Simulation summary

a collision-limit estimate on ωB97M-V//PBE0-D3(BJ) run on gas-phase reaction GeH2Et2 → GeH2Et + Et (remark: not checked against measurements) finished: log10 of the upper-bound first-order rate constant (s⁻¹) in the high-pressure limit at 200 °C = -14.1, log10 of the upper-bound first-order rate constant (s⁻¹) in the high-pressure limit at 300 °C = -8.1, log10 of the upper-bound first-order rate constant (s⁻¹) in the high-pressure limit at 400 °C = -3.9
a collision-limit estimate on CCSD(T)//PBE0-D3(BJ) run on gas-phase reaction ZrCl4(NCMe) → ZrCl4 + MeCN, NCMe: acetonitrile (remark: not checked against measurements) finished: log10 of the upper-bound first-order rate constant (s⁻¹) in the high-pressure limit at 200 °C = 9.7, log10 of the upper-bound first-order rate constant (s⁻¹) in the high-pressure limit at 300 °C = 11.0, log10 of the upper-bound first-order rate constant (s⁻¹) in the high-pressure limit at 400 °C = 11.9